DFT results

| crystal | symmetry | case | functional | remark | mean electron mass [electron masses] |
|---|---|---|---|---|---|
| C6H4N2Se | P21/c, no. 14 | pressure: 1.5 GPa | rVV10 | doubtful: two programs disagree under rVV10 | 2.76 |
| TlSbP2S6 | P21 | - | r2SCAN | - | 1.06 |
| Pb2TiCaO6 | F-43m, no. 216 | in the unit cell of SrTiPb2O6 | r2SCAN | - | 0.36 |
| Ga2CuNaTe4 | I-42m, no. 121 | - | TASK | - | 0.13 |
| Bi2Ba5OSe | P4/mmm, no. 123 | - | SG4 | - | 0.15 |
| MgV2O5 | Cmcm | +1.2% uniaxial strain along [001] | PBEsol | doubtful | 2.24 |
| silicon tetrabromide (SiBr4) | I-43m, no. 217 | pressure: 2 GPa | HSE06+D3 | doubtful: two programs disagree under rev-vdW-DF2 | 0.99 |
| MoRb2OCl5 | I4mm, no. 107 | (110) in-plane biaxial strain of -1% | OFR2 | doubtful | 2.03 |
| Nb4Li4SO7 | Cm, no. 8 | - | BEEF-vdW | - | 2.27 |
| CIAs | Pmmn, no. 59 | - | HSE06+D3 | - | 0.75 |
| Zn3Ga2Se6 | R3 | -1% biaxial strain in the (10-10) plane | PBEsol | - | 0.13 |
| C10H4Cl5NO2S | P-1, no. 2 | -2% [001] uniaxial strain | BEEF-vdW | - | 5.29 |